Compound	Symmetry	Case	Theory	Remark	Result
SnSi2Ge3	Cm	(001)-plane biaxial strain: +1%	DFT-r2SCAN	-	a-axis lattice constant 13.57 angstrom; cell parameter along the b axis 4.092 angstrom; cell length c 5.716 angstrom; calculated density 4.546 g/cc; mean nearest-neighbor separation 2.440 angstrom; min. Sn–1NN distance 2.605 angstrom
intermetallic NbNiAg	P63/mmc	-	DFT-r2SCAN	without LO-TO splitting	ω_max(Γ) 240 1/cm
intermetallic CaY3Au4Li4	Cm	-	DFT-r2SCAN	-	electronic density of states near the Fermi level (within about 0.4 eV) 0.622 states/eV per atom; highest Γ-point phonon frequency of the simulation cell 410.1 1/cm; energy relative to the composition-weighted average of CaAuLi and YAuLi in their Imm2 forms -4.391 meV per atom
intermetallic FeRu2In	R-3m	-	MACE-MPA-0 (machine-learned potential)	-	formation enthalpy 0.16 eV/atom
zirconium titanium carbide (ZrTiC2)	P4/mmm	-	DFT-PBEsol	-	ρλ perpendicular to the c-axis 27.24 10⁻¹⁶ Ω m²; out-of-plane (c-axis) ρλ product 24.77 10⁻¹⁶ Ω m²
VB2	R-3m	-1.6% uniaxial strain along [0001]	DFT-HSE06	-	electronic density of states near the Fermi level (within about 0.2 eV) 0.121 states/eV per atom; energy difference ΔE with respect to the unstrained lattice 3.999 meV per atom; σ (uniaxial, tension positive) -10.37 GPa
intermetallic NiAg3	C2/m	-	DFT-HSE06	-	net magnetic moment μ 0.24 μB per atom
Ag2CO3	P21/m	at 10 GPa	DFT-r2SCAN	-	longest center-to-vertex distance in the C coordination polyhedron 1.294 angstrom; ΔV/V -12.18 %
intermetallic Rh3MgIn2	P-3m1	-	optB88-vdW	-	electronic density of states near the Fermi level (within about 0.4 eV) 0.296 states/eV per atom
aluminum indium nitride (AlIn3N4)	P-43m	-	MACE-MPA-0 (machine-learned potential)	-	frequency of the lowest Γ-point optical mode (negative values denote imaginary frequencies) 115.2 1/cm
gallium aluminum nitride (Ga3AlN4)	Cm	-	DFT-r2SCAN	without LO-TO splitting	ω_max(Γ) 832 1/cm
GeSi6C	P3m1	-	DFT-r2SCAN	without LO-TO splitting	ω_max(Γ) 645 1/cm
cesium gold copper arsenide (Cs4AuCuAs2)	C2/m	-	GLLB-SC	-	calculated smallest direct gap 2.515 eV
lanthanum gold oxide (LaAuO2)	R-3m	(0001)-plane biaxial strain: +1.5%	N12	without LO-TO splitting	ω_max(Γ) 620 1/cm
intermetallic Ta3WCo2	Fmm2	-	PET-OMat-S (machine-learned potential)	without LO-TO splitting	ω_max(Γ) 323 1/cm
CsRbLa2O4	P-6m2	+3% biaxial strain in the (0001) plane	DFT-PBEsol	-	εs 24.9
AlInGa4P4Sb2	C2	-	vdW-DF3-opt1	-	directionally averaged hole effective mass (harmonic mean) 0.121 m0; energy relative to the composition-weighted average of InGa2P2Sb and AlGa2P2Sb in their Imm2 forms -0.311 meV per atom
Ca2Rh3Pt2B4	Fmmm	-	DFT-PBEsol	-	electron-phonon resistivity at 300 K 44.0 micro-ohm cm
Na5H4F	R-3m	-	DFT-HSE06	-	calculated bandgap 4.75 eV
TaSi	P-6m2	-	DFT (LDA)	-	electronic density of states near the Fermi level (within about 0.2 eV) 0.397 states/eV per atom; ⟨vF⟩ 6.644 10⁵ m/s; direction-averaged ωp 5.929 eV; ab-plane unscreened plasma frequency 6.225 eV; free-carrier plasma energy in the c direction 5.287 eV; orientation-averaged ρλ product 11.23 10⁻¹⁶ Ω m²
intermetallic TiMn2Ga	Fm-3m	-	r2SCAN+rVV10	doubtful	electronic density of states near the Fermi level (within about 0.2 eV) 0.722 states/eV per atom; ⟨vF⟩ 4.090 10⁵ m/s; spin polarisation of the electronic states near the Fermi level -24.75 %; largest local magnetic moment (spin contribution) 3.184 μ_B
Cs6OPo2	P-3m1	-	DFT-PBEsol	-	formation enthalpy -1.00 eV/atom
NiCuSn	I4/mmm	-	DFT-PBEsol	-	calculated bandgap 0.00 eV
intermetallic YRh2AlGa	Fmm2	-	DFT-HSE06	-	mean atomic volume 17.7 Å3/atom
chromium molybdenum vanadium nitride (Cr2MoVN4)	P3m1	-	HSEsol+SOC	-	mean atomic volume 8.3 Å3/atom
barium gallium niobium oxide (Ba2GaNbO6)	Fm-3m	(111)-plane biaxial strain: +1.5%	DFT-r2SCAN	-	frequency of the lowest Γ-point optical mode (negative values denote imaginary frequencies) 122.2 1/cm; one-third of the trace of the high-frequency dielectric tensor 4.729; isotropically averaged refractive index n(λ → ∞) 2.175; optical birefringence (extraordinary minus ordinary) -0.012
cesium gold cadmium iodide (Cs2AuCdI)	P4/nmm	at 6 gigapascals	DFT-HSE06	-	mean atomic volume 33.2 Å3/atom
Mg6GeO8	Fm-3m	-1.5% biaxial strain in the (001) plane	PET-OMAD-S (machine-learned potential)	-	energy difference ΔE with respect to the unstrained lattice 4.173 meV per atom; ⟨σ∥⟩ (tension positive) -4.644 GPa
Pb3Hf2O7	I4/mmm	on the lattice of Ba3Hf2O7	DFT-HSE06	-	mean nearest-neighbor separation 2.234 angstrom; first-shell ⟨d⟩ at the Pb site 2.914 angstrom
intermetallic Sr8Pt2PdAu	P-1	-	DFT-r2SCAN	-	polycrystalline longitudinal sound velocity 2.426 km/s; aggregate shear-wave velocity VS 1.251 km/s; Debye temperature from elastic constants 121.8 K
intermetallic CuPdAg4	Pmmm	-	DFT-HSE06	-	Voigt–Reuss–Hill shear modulus 32.21 GPa; isotropic Young's modulus in the Voigt–Reuss–Hill (VRH) scheme 87.61 GPa; Voigt-Reuss-Hill Poisson ratio ν_VRH 0.360; polycrystalline longitudinal sound velocity 3.798 km/s; aggregate shear-wave velocity VS 1.776 km/s; Debye temperature from elastic constants 234.8 K
MgGa2S4	P-42m	-	SOGGA	doubtful	directionally averaged hole effective mass (harmonic mean) 1.002 m0